nitrogen vacancy near the interface of (0001)-oriented GaN with Al2SiO5, 1.5 Å into the GaN from interface 1, the Ga face, (0001), of GaN against Al2SiO5, at a site bonded to 4 Ga
functional: TASK
remark: one site in one model; shallow levels aren't counted; the defect moves or rebonds away from this site; includes a wider rearrangement of the stack
stable charge with the Fermi level at the VBM of GaN: 3 e
stable charge with the Fermi level at the CBM of GaN: -1 e

Ge(100)-(2×1), with one OH and one H on each dimer, and every OH on the same side of the row, F atom (in F5W; bonded to W) of the adsorbed product of the step O-H* + WF6 → O-WF5* + HF, coverage 0.78 per nm²
functional: r2SCAN ΔSCF on r2SCAN+rVV10 geometries
remark: not checked against measurements; the product may have lower forms
initial-state part of the F 1s shift (relative to F bonded to W in gaseous WF6): -1.84 eV

baddeleyite (zirconium(IV) oxide), carbon dopant on an oxygen site, on the O site with 4 Zr neighbours at a mean 2.21 Å, net spin 0 μB at charge 0 and 1 μB at charge -1, in a metastable form at charge 0
functional: HISS
remark: one charge is never the lowest (negative U); a lower electronic state was found; one vibration describes it poorly; such values missed their lab check
Huang Rhys factor (charge 0, from the geometry of charge -1): 30
effective phonon energy (charge 0, along the 0/-1 configuration coordinate): 51 meV
effective phonon energy (charge -1, along the 0/-1 configuration coordinate): 40 meV

alpha-quartz germanium(IV) oxide, complex formed by a nitrogen dopant on an oxygen site and a hydrogen interstitial, charge +1, spin 1/2, about C1 symmetry
functional: PBEsol on HSE06 geometries
net spin on all the Ge atoms: -0.01 electrons
net spin on all the H atoms: 0.04 electrons
net spin on all the N atoms: 0.73 electrons
net spin on all the O atoms: 0.24 electrons